YTlGeBr6 (space group P312, trigonal), point defect Tl_i[0], 27-atom cell, μ_i = μ_i(pure element) / optB86b-vdW (remark: doubtful: it includes the strain energy of another functional's geometry) / formation energy 1.3 eV
In2Sn3S7 (space group P2_1/m, monoclinic), point defect v_Sn[0] (site 2 of 3), 48-atom cell, μ_i = μ_i(pure element) / r²SCAN+SOC (remark: doubtful: it includes the strain energy of another functional's geometry) / formation energy 1.3 eV
Pd3NiSe6 (space group R3), neutral Pd vacancy (site 3 of 3), 30-atom cell, from the pure elements / r²SCAN / formation energy 1.5 eV
ScNi6P4 (space group P-6m2), neutral Ni-on-P antisite (9-fold site), 33-atom cell, from the pure elements / SevenNet-l3i5 (machine-learned potential) / formation energy 1.7 eV
Zr3Au2In (space group P4/mmm, tetragonal), point defect v_In[0], 24-atom cell, μ_i = μ_i(pure element) / PET-OMat-S (machine-learned potential) / formation energy 2.4 eV
SrBeAsH (space group P3m1, trigonal), point defect v_As[0], 36-atom cell, μ_i = μ_i(pure element) / LDA (remark: doubtful: it includes the strain energy of another functional's geometry) / formation energy 4.4 eV
InCrO3 (space group R-3, rhombohedral), point defect In_Cr[0], 40-atom cell, μ_i = μ_i(pure element) / PBEsol / formation energy 1.1 eV
Zn2Ga2Al3 (space group P-1, triclinic), point defect v_Al[0] (next to 6 Al, 2 Ga and 4 Zn), 28-atom cell, μ_i = μ_i(pure element) / PBEsol / formation energy 0.4 eV
TaMo2Si2C5 (space group P3m1), neutral C vacancy (site 2 of 5), 40-atom cell, from the pure elements / r²SCAN / formation energy 0.6 eV
LaPtCu4 (space group F-43m, cubic), point defect v_Pt[0], 24-atom cell, μ_i = μ_i(pure element) / r²SCAN+SOC / formation energy 1.9 eV
HfV3Al2C2 (space group P3m1, trigonal), point defect Va_C[0] (next to 3 Hf and 3 V), 32-atom cell, μ_i = μ_i(pure element) / SCAN+rVV10 (remark: doubtful: it includes the strain energy of another functional's geometry) / formation energy 2.8 eV
Mg4NiCu2 (space group R-3m, rhombohedral), point defect Cu_i[0], 28-atom cell, μ_i = μ_i(pure element) / HSE06 (remark: doubtful: it includes the strain energy of another functional's geometry) / formation energy -0.3 eV
LaCoGa6 (space group P4/mmm), neutral Ga vacancy (next to 2 Co and 3 Ga), 32-atom cell, from the pure elements / PBEsol / formation energy 1.6 eV
ThFe4P12 (space group Im-3, cubic), point defect Fe_P[0], 34-atom cell, μ_i = μ_i(pure element) / SevenNet-l3i5 (machine-learned potential) / formation energy 1.1 eV
Mg2Al2Se3Te2 (space group P-3m1), neutral Xe interstitial, 63-atom cell, from the pure elements / PET-OMat-S (machine-learned potential) (remark: doubtful: it includes the strain energy of another functional's geometry) / formation energy 3.8 eV
ordered Ta0.8125Nb0.1875 (space group Amm2, orthorhombic), point defect v_Ta[0] (site 3 of 7), supercell of 32 atoms, under tantalum-rich conditions / r²SCAN / formation energy 2.9 eV